Simulation summary

SevenNet-0 (machine-learned potential) run on MgCr5Te6Se2 in R3m finished: polycrystalline shear modulus in the Voigt-Reuss-Hill approximation = 14.24 GPa, E_VRH = 39.22 GPa, frequency of the highest optical mode at Γ in the computed cell = 289.2 1/cm, mixing energy relative to MgCr5Te8 and MgCr5Se8 in the F-43m structure = 10.99 meV atom⁻¹, Poisson's ratio νH in the Hill approximation = 0.378, longitudinal sound velocity vl (polycrystalline) = 3.624 km s⁻¹
r2SCAN+SOC run on TaMoN in P4/nmm finished: average DOS within approximately ±0.4 eV of the Fermi level = 0.257 states/eV per atom
SevenNet-0 (machine-learned potential) run on Fe5Si(110) in P4/mmm, film 7.9 angstroms in thickness finished: E_surf = 1.42 J m⁻²
r2SCAN+D3(BJ) run on BiO2(110) in C2/c, film 10.7 angstroms in thickness finished: E_surf = 1.23 J m⁻²
PBEsol run on LaSn, (001)-oriented film, thickness ~13 Å, Ba replacing the outermost La atoms finished: average nearest-neighbor distance = 3.130 Å, distance between the outermost atomic planes = 11.84 Å, distance from a substituted site to the nearest host atom in the film = 3.463 Å
SevenNet-0 (machine-learned potential) run on AuAg2Sn4 in C2/m (remark: doubtful: it relaxed to a cell whose proportions differ from the given one's by over 8%) finished: lowest zone-center optical phonon frequency (negative if imaginary) = 24.92 1/cm
SG4 run on Ba2PtPd in P21/m finished: bulk modulus B = 39 GPa
PBEsol run on CsRbPtC2 in P3m1 (remark: doubtful) finished: hole effective mass (harmonic mean over directions) = 0.346 m0
PBEsol run on FeIr2Rh in I-4m2 finished: average DOS within approximately ±0.2 eV of the Fermi level = 1.024 states/eV per atom, mean magnitude of the group velocity on the Fermi surface = 3.556 10⁵ m/s, spin polarization around the Fermi energy = 6.07 %, maximum spin magnetic moment on a single atom = 2.671 μ_B
PBEsol run on ZrCuSi2 in P4/nmm, Au on the Cu site (AuCu), 1-in-8 replacement finished: ΔE_sub = 0.38 eV
r²SCAN run on SnTe3 in P4/mmm, Bi substituting for Sn, 1 in 8 finished: cell parameter a = 4.513 Å, lattice parameter c = 6.392 Å, ⟨d⟩ from the doped site to its 6 NNs = 3.197 Å, per-atom volume change ΔV/V0 = 0.313 %
PBEsol run on Hf4SbAs2P(11-20) in P-6m2, film 5.6 angstroms in thickness finished: average DOS within approximately ±0.2 eV of the Fermi level = 0.459 states/eV per atom